Calculations on rhombohedral Rh-Ni compound Rh2Ni3 in R-3m, #166 with SevenNet-l3i5 (machine-learned potential) yield a formation energy of 0.05 eV per atom.
Calculations on Ga4Se3S in Cm with rev-vdW-DF2 yield a formation energy of -0.60 eV per atom.
With HSE06, we obtain for Ba2Rh in P42/mnm (remark: doubtful: it includes the strain energy of another functional's geometry) a formation energy of -0.23 eV per atom.
With SevenNet-l3i5 (machine-learned potential), we obtain for YAg2Al in Fm-3m a formation energy of -0.34 eV per atom.
With r2SCAN, we obtain for hexagonal yttrium palladium arsenide (YPdAs) in P63mc, #186 a formation energy of -1.31 eV per atom.
Calculations on Ga4N2PAs in Cm with MACE-MPA-0 (machine-learned potential) yield a formation energy of -0.17 eV per atom.
Calculations on Y6AsS5 in C2/m with mBEEF (remark: doubtful: it includes the strain energy of another functional's geometry) yield a formation energy of -2.10 eV per atom.
With r2SCAN+rVV10, we obtain for Ti2Ni3 in Cmcm (remark: doubtful: it includes the strain energy of another functional's geometry) a formation energy of -0.42 eV per atom.
With GAM, we obtain for tetragonal titanium iron cobalt antimonide (Ti2FeCoSb2) in I-42d, #122 (remark: doubtful: it includes the strain energy of another functional's geometry) a formation energy of -0.05 eV per atom.
Calculations on monoclinic Te4Bi3AsCl4 in Cm, #8 with rev-vdW-DF2 (remark: doubtful: it includes the strain energy of another functional's geometry) yield a formation energy of -0.63 eV per atom.
Calculations on monoclinic AlB4N4P in Cm, #8 with TM (remark: doubtful: it includes the strain energy of another functional's geometry) yield a formation energy of -0.76 eV per atom.
Calculations on monoclinic lead tin selenide (PbSn5Se6) in C2/m, #12 with mBEEF yield a formation energy of -0.35 eV per atom.
Calculations on Ta3GeSi5 in C2 with PBEsol yield a formation energy of -0.52 eV per atom.
When VF3 (R-3c) is measured, the formation enthalpy is -1297 kJ/mol (298.15 K). Calculations on VF3 in Pnma with HSE06 (remark: doubtful: it includes the strain energy of another functional's geometry) yield a formation energy of -3.38 eV per atom.
With r2SCAN, we obtain for InGa3Sb4 in Pm-3m a formation energy of 0.06 eV per atom.
Calculations on orthorhombic Mg3Y3Hg3TlIn2 in Imm2, #44 with PBEsol yield a formation energy of -0.46 eV per atom.